Q: What does MS-B86bl give for the (110) surface of Sc-Ti-Ir compound Sc4TiIr5 (space group #123) (slab thickness = 8.7 Å) (remark: doubtful: it includes the strain energy of another functional's geometry)?
A: The surface energy is 1.99 J/m2.

Task: estimate the DFT-LDA result for the (110) surface of Mo-Cu compound MoCu4 (space group #139) (slab thickness = 7.2 Å) (remark: doubtful: it includes the strain energy of another functional's geometry).
Answer: surface energy 2.59 J/m2